{"compound": "rhombohedral YScSe2", "space_group": "R3m", "method": "mBEEF", "enthalpy of formation [eV/atom]": -1.77}